DFT results

DFT-r2SCAN run on NiCo3Mn4 (space group P4/mmm) finished: reflectance at a wavelength of 450 nm = 53 %, reflectance at a wavelength of 550 nm = 47 %, reflectance at a wavelength of 633 nm = 45 %, reflectance at a wavelength of 650 nm = 45 %
r²SCAN+rVV10 run on SnFrAs (space group P63mc) finished: V/N = 36.4 Å3/atom
r²SCAN+U run on CeAgCs2Br6 (space group Fm-3m) finished: Cs 5p PDOS per atom integrated over occupied states = 6.0, occupied Cs 5p band center relative to the valence band maximum = -8.13 eV, Ag 4d PDOS per atom integrated over occupied states = 9.9, occupied Ag 4d band center relative to the valence band maximum = -2.59 eV, Ce 5d PDOS per atom integrated over occupied states = 1.7, Ce 4f PDOS per atom integrated over occupied states = 1.2
r²SCAN shifted to the HSE06 gap run on ThLa2PN5 (space group I4/mcm) finished: n⊥c (λ = 589 nm) = 2.87, refractive index n in the crystallographic c direction at λ = 589 nm = 2.86
DFT-r2SCAN run on Ga2Au3Cu4 (space group C2/m) finished: Cu 3d partial density of states at the Fermi level per eV per Cu atom = 0.089, Au 5d partial density of states at the Fermi level per eV per Au atom = 0.082, Ga 4s partial density of states at the Fermi level per eV per Ga atom = 0.095, Ga 4p partial density of states at the Fermi level per eV per Ga atom = 0.37
r²SCAN+U run on K3ZnMn2F9 (space group P-3m1) finished: magnitude of the Mn quadrupole coupling constant = 0.693 MHz, highest Mn NQR frequency = 0.208 MHz
r²SCAN+U+rVV10 run on MnTl2CsBr8 (space group P2/m) finished: magnetization = 0.097 T, spin polarization P at the Fermi energy = 79 %
DFT-r2SCAN run on Zn8Cu6Si (space group R-3) finished: CIE L* = 85, CIE a* = 1, yellowness (b*) = 9, chroma in the CIE L*a*b* colour space = 9
DFT-r2SCAN run on AlNa3As2 (space group Ibam) finished: average QTAIM atomic volume of Na = 11.0 Å³, average QTAIM atomic volume of Al = 7.8 Å³, average QTAIM atomic volume of As = 51.8 Å³
r²SCAN+rVV10 run on PdRb2CsCl5 (space group P4/mbm) finished: V/N = 30.7 Å3/atom
DFT-HSE06 run on PuSr2LiSe4 (space group P2/m) finished: theoretical band gap = 1.88 eV
DFT-r2SCAN run on Zr4Ru2Rh (space group R-3m) finished: interband imaginary permittivity ε″ at 0.5 eV = 27, interband imaginary permittivity ε″ at 0.75 eV = 16, interband imaginary permittivity ε″ at 1 eV = 20, interband imaginary permittivity ε″ at 1.25 eV = 27, interband imaginary permittivity ε″ at 1.5 eV = 27, interband imaginary permittivity ε″ at 2 eV = 19